Simulation summary

At the DFT-HSE06 level, Gd on C's site in 4H-SiC (P63mc) (on the 2a site with 4 Si neighbours at a mean 1.89 Å, with the pure elements as reservoirs) (remark: the guest's 4f shell is frozen; not checked against measurements) shows an E_form at the VBM (q = -1) of 13.52 eV.
At the DFT-r2SCAN level, wz-AlN:Mg,Si with 8.33% Mg and 8.33% Si as percentages of all cation sites (fully relaxed, single Al40Mg4Si4N48 SQS) (remark: not checked against measurements) shows a unit-cell parameter a of 3.113 angstrom and a c-axis lattice parameter of 4.990 angstrom.
At the binary-encounter-Bethe (BEB) theory on Hartree-Fock orbitals with an ωB97M-V threshold level, gaseous RhCl4 (name: rhodium tetrachloride) (remark: not checked against measurements; its ionization threshold is unsure; Hartree-Fock's electronic state may differ from DFT's) shows a peak electron-impact total ionization cross section (TICS) of 15.5 Å² and an electron energy at the ionization cross section maximum of 77 eV.
According to DFT-r2SCAN, oxygen vacancy (V_O) close to the interface between amorphous HfO2 and amorphous SiO2 (1.2 Å into the amorphous HfO2 from interface 1, total charge +1, reaction: H in the O vacancy → the vacancy + H on a nearby anion) (remark: one path at one site in one model; the products have a lower arrangement; only H's modes are counted; not checked against measurements) has a forward-barrier shift from zero-point motion with hydrogen of 0.034 eV, a ΔZPE of the forward barrier for D of 0.024 eV, a ZPE correction to the reverse activation energy (H) of -0.078 eV, a ΔE_ZPE,rev (D) of -0.055 eV, a ΔE_ZPE (reaction, H) of 0.112 eV and a ΔZPE of reaction for D of 0.079 eV.
At the DFT-r2SCAN level, wz-GaN:Mg,Zr with 12.5% Mg and 12.5% Zr as percentages of all cation sites (fully relaxed, single Ga36Mg6Zr6N48 SQS) (remark: the same calculation in r2SCAN+rVV10 missed its lab check) shows an ε∞ perpendicular to c of 5.65 and an electronic dielectric constant along [0001] of 5.86.
According to r2SCAN+rVV10, the reaction [C4H7O2]* + MoCl5 → Cl* + [C4H7O2]MoCl4 at a full inhibitor layer of butanoic acid (bound by nPrCOOH + OH* → C4H7O2* + H2O; 3.4 per nm²) on amorphous SiO2 with 4.1 OH per nm² (1.45 nm² cell) (remark: not checked against measurements; one patch of a glass that a learned potential made; the slab has a lower form) has a ΔE_rxn (separated reactants → adsorbed products) of -1.00 eV.
According to rev-vdW-DF2//r2SCAN+rVV10, methanethiol adsorbed on amorphous HfO2 with 6.7 OH per nm² (1.19 nm² cell) (remark: not checked against measurements; one patch of a glass that a learned potential made) has a non-dissociative adsorption energy (negative if bound) of -0.75 eV.
At the optB88-vdW//rev-vdW-DF2 level, H2 on the (321) surface of molybdenum precovered with 10.8 fluorine atoms per nm² (slab area 1.11 × 10⁻¹⁴ cm² per cell) (remark: the same calculation in rev-vdW-DF2 missed its lab check on clean surfaces; it may split as it lands; it binds differently on the clean surface) shows a shift in adsorption energy vs. the clean surface (positive if weaker) of 0.30 eV.
According to scalar-relativistic Hartree-Fock, the Kr + Bi system (two neutral atoms in free space) (lowest electronic state found, relative to the separated-atom limit) (remark: not checked against measurements; lacks spin-orbit coupling, which matters here) has an interatomic potential at 3 Å of 0.884 eV, an interatomic potential at 3.25 Å of 0.469 eV, an interatomic potential at 3.5 Å of 0.247 eV and an interatomic potential at 3.75 Å of 0.130 eV.
At the r2SCAN+rVV10 level, HCl on GaN(0001) carrying Cl at a 3:4 ratio to the top Ga atoms (coverage 0.95 × 10¹⁴ cm⁻², molecular state) (remark: not checked against measurements; the slab has an unscreened polarization field) shows an E_ads (negative for stable adsorption) of -0.20 eV.
According to r2SCAN+rVV10, 2L MoSi2N4 (parallel, AbBcBbA BcCaCcB) (stacking read from the bottom up, capitals denote anions, perpendicular displacement field D/ε0, positive from bottom to top, ions clamped) (remark: not checked against measurements) has an out-of-plane electronic sheet polarizability divided by ε_0 (slope of the potential step as a function of field) of 15.39 angstrom.
At the one-shot HSE06 on r2SCAN+rVV10 orbitals and geometries level, a substrate-free ZrO2 film with a thickness of 6 cation layers, cut parallel to the (001) plane of the polar Pca21 crystal (polar axis ∥ c, H2O adsorbed on both sides (2 per side per 27 Å² cell), the positive side losing 1 H⁺ per cell to the negative side) (remark: this method missed its lab check; sensitive to the arrangement of H; the k-mesh can miss a band edge) shows an ionization energy from the bulk VBM at the positive polar surface of 6.79 eV and an ionisation energy from the bulk band edge (polarisation's negative face) of 6.27 eV.
According to PBE0-D3(BJ), gaseous Si(SiCl3)(OMe)3 has a dipole moment μ of 1.09 D, an E(HOMO) of -7.83 eV, a calculated ΔE_HOMO-LUMO of 7.31 eV, a zero-point vibrational energy of 355.3 kJ mol⁻¹, a S° at T = 298 K of 557 J/(mol K) and a harmonic wavenumber of the strongest infrared band of 1148 cm⁻¹.
At the PBEsol on r2SCAN+rVV10 geometries level, a shorted capacitor of wurtzite GaN (0001) between NiAl(110) electrodes (8 cation planes thick, CsCl-type NiAl strained to fit the film, abrupt single-domain model) (remark: the same calculation in HSE06 missed its lab check; a band edge is near the Fermi level in r2SCAN+rVV10, so carriers may spill into the film; in GaN, electron barriers came out too high and hole barriers too low) shows a conduction-band offset from the electrode Fermi level (P away from the interface) of 0.11 eV, an electron Schottky barrier height with polarization pointing toward the interface of 0.87 eV, a hole barrier height for polarization directed away from the interface of 1.79 eV and a p-type Schottky barrier with polarisation pointing towards the interface of 1.03 eV.
At the PBEsol + Landauer transport level, H_i at the (101) twin boundary in NiSi (MnP structure) (1.98 at/nm² of solute) (remark: the same calculation in r2SCAN missed its lab check on pure metals' clean boundaries; a lower structure may exist; may not be converged) shows a solute-induced increase in specific grain boundary resistance of -0.3 fΩ m², an area-normalized resistance of 1.31 fΩ m², a mean electron reflectivity of 45.3 % and a Landauer conductance per unit cross-sectional area of 0.3459 ×10¹⁵ S/m².
At the DD-PBE0 level, the N_O defect in a-In-Ga-Zn-O with a cation ratio of In:Ga:Zn = 3:1:1 (on a fourfold-coordinated O site with In neighbors at 2.10, 2.18, 2.23 and 2.40 Å in the defect-free host) (remark: a learned potential made the glass; not checked against measurements, and a related check on crystals missed; a single hole may be bound too weakly; one site in one model) shows a (+1/0) thermodynamic transition level below the conduction band edge of 1.54 eV, a (0/-1) thermodynamic transition level below the conduction band edge of 1.36 eV, a (+1/0) thermodynamic transition level above the valence band edge of 1.54 eV and a (0/-1) thermodynamic transition level above the valence band edge of 1.72 eV.
At the transition-state theory on r2SCAN+rVV10 (no better than guessing on published processes) level, the initial uptake of dichlorobis(cyclopentadienyl)hafnium after the inhibitor aniline (100 Pa; a full layer wherever it stays) on clean W(110) vs. amorphous SiO2 with 4.1 OH/nm² (P_prec = 10 Pa) (remark: this method missed its lab check on sticking probabilities; first steps on ideal surfaces, not a film's selectivity; one patch of a glass that a learned potential made; the reference surface relaxed to a lower form; the slab has a lower form; this approach missed its lab check on selectivity; uptake on SiO2 may be too low; uptake on W(110) may be too high) shows a log10[uptake rate on W(110) / uptake rate on SiO2] at 250 °C of 2.7 and a log10[uptake rate on W(110) / uptake rate on SiO2] at 350 °C of 2.7.
At the PBEsol ΔSCF on r2SCAN+rVV10 geometries level, a Cl atom (bonded to 3 Cu of the surface) of adsorbed atomic Cl on bare (111)-oriented copper surface (surface coverage 1.14 nm⁻²) (remark: not checked against measurements) shows a Cl 2p3/2 core-electron binding energy shift (ΔCEBE) relative to Cl bound to H in an isolated HCl molecule once the adsorbate-free substrate's work function is added of -4.06 eV.
At the detailed balance with unit sticking on optB88-vdW//rev-vdW-DF2 level, adsorbed CH2CCHC(CH2)OH on Sc–Si-terminated ScSi(010) (lattice constants ordered c < a < b) (remark: the same calculation in rev-vdW-DF2 missed its lab check on binding energies) shows a log10 of the rate constant for desorption in s⁻¹ at 200 °C of -14.3, a log10 of the rate constant for desorption in s⁻¹ at 300 °C of -8.6 and a log10 of the rate constant for desorption in s⁻¹ at 400 °C of -4.6.
At the HSE06 on r2SCAN geometries level, an O atom (bonded to 4 Zn; 2.47 Å from the defect) at interstitial H (charge -1; as H on metal; nearest metals In at 1.8 Å, Zn at 2.3 Å, Zn at 2.7 Å, Zn at 2.9 Å and Zn at 3.0 Å) in a-In-Zn-O (cation ratio In:Zn = 1:1) (remark: such values missed their lab check; a learned potential made the glass; usually not the lowest form at this charge; includes a lasting rearrangement of the glass) shows a nuclear quadrupole coupling constant C_Q of ¹⁷O of -3.15 MHz.
At the B3LYP-D4/C-PCM with no outer waters level, Sn(C3H4N2)(H2O)3²⁺ (aq) (distorted seesaw, singlet, ligand bound by 1 ring N, protonated at ring N; ligand, in any protonation state: imidazole) shows a largest harmonic vibrational wave number ν̃ of 3815 cm⁻¹.
According to HSE06 on r2SCAN geometries, an O atom (neighbours Ga at 1.82 Å (which has 3 O), Ga at 1.85 Å (4 O), Zn at 1.97 Å (4 O); 2.85 Å from the defect) at an O vacancy (charge +1; the missing O was bonded to 1 In, 1 Ga and 1 Zn; nearest metals Ga at 1.7 Å, Zn at 2.1 Å, In at 2.4 Å, Zn at 3.0 Å and Ga at 3.5 Å) in amorphous InGaZnO4 (remark: a learned potential made the glass; this form is never the stable one in HSE06) has a site-projected s spin magnetisation (PAW sphere) of 0.005 electrons and a p contribution to the atom's net spin in its projector augmented-wave (PAW) sphere of 0.045 electrons.
At the rev-vdW-DF2 level, the reaction Ti(CH3CH(CH3)O)3(NH)* → Ti(CH3CH(CH3)O)2(NH)* + CH3CH(CH3)O* on N/Ti-terminated TiN(100) (remark: this method puts whole depositions too far uphill) shows a reaction energy E_rxn, non-interacting separate adsorbates of 0.92 eV.
At the rev-vdW-DF2 with HSE06 band edges level, Co_{Al} in ordered Sc0.125Al0.875N (Cm) (ordered-alloy cell, site 2a, N coordination number 4, mean distance to these N atoms 1.91 Å, with elemental reference states as the atomic chemical potentials) (remark: not checked against measurements) shows a defect formation enthalpy with the Fermi energy at midgap of 4.73 eV and a defect charge state q (EF at midgap) of -1 e.
At the DFT-r2SCAN level, Lu8Te (P-62m) (r2SCAN structure) shows a Sharvin conductance per unit area through the (0001) plane of 0.527 ×10¹⁵ S/m², a Sharvin conductance per unit area through the (10-10) plane of 0.208 ×10¹⁵ S/m², a Sharvin conductance per unit area through the (11-20) plane of 0.208 ×10¹⁵ S/m² and a Sharvin conductance per unit area through the (10-11) plane of 0.488 ×10¹⁵ S/m².
At the rev-vdW-DF2 level, surface decomposition of WCl3* to WCl2* + Cl* on the Si termination of tetragonal-phase WSi2(112) (remark: this method missed its lab check) shows a reaction barrier measured from the adsorbed reactant of 0.01 eV.
According to rev-vdW-DF2, the reaction CH3CNC* + O* → CH2CNC* + OH* on Ru(0001) (remark: this method missed its lab check) has an activation barrier with respect to the separately adsorbed reactants of 1.38 eV.
At the r2SCAN-D4//ωB97X-D3(BJ) level, the gas-phase dissociation InMe2(CF3) → InMe2 + CF3 (remark: not checked against measurements) shows a D_0 of 2.54 eV.
According to LAK on r2SCAN geometries, an O atom (bonded to 1 In and 2 Ga; to 2 In and 2 Ga without the defect; 2.60 Å from the defect) at an O vacancy holding one H (charge +1; as H on metal; the missing O was bonded to 2 In, 1 Ga and 1 Zn; nearest metals In at 2.1 Å, In at 2.2 Å, Ga at 2.2 Å, Zn at 2.6 Å and Zn at 3.6 Å) in a-In–Ga–Zn–O with cation ratio In:Ga:Zn = 1:3:2 (remark: such values missed their lab check; a learned potential made the glass) has a nuclear quadrupole coupling constant C_Q of ¹⁷O of 5.29 MHz.
According to BEEF-vdW on rescaled rev-vdW-DF2 geometries, Ti in place of one Si atom 2.7 Å below the Si-terminated hexagonal MoSi2(10-11) surface (remark: the same calculation in rev-vdW-DF2 missed its lab check on pure metals) has an energy to replace one silicon atom with titanium using the elemental solids as reservoirs of 0.24 eV and a ΔE_seg (this site minus the equivalent site at 4.5 Å depth) of -0.32 eV.
According to transition-state theory on rev-vdW-DF2//r2SCAN+rVV10, H2 adsorbed on a full inhibitor layer of CF3COOH (bound by CF3COOH + NH2* → C2O2F3* + NH3; 3.4 per nm²) on a-Si3N4 with 4.3 NH2/nm² and 4.3 NH/nm² (cell footprint 1.16 nm², gas pressure set to 10 Pa) (remark: r2SCAN+rVV10 missed its lab check on layers' densities and losses; one patch of a glass that a learned potential made; the slab has a lower form) has a log₁₀ of the equilibrium fractional surface coverage of the undissociated molecule at 250 °C, reactions excluded of -7.2.
At the PBE0-D3(BJ)//ωB97X-D3(BJ) level, dissociative electron capture by gaseous SbHF2 to give SbF2 + H⁻ (remark: not checked against measurements) shows an Eth (thermochemical, 0 K) of 2.01 eV.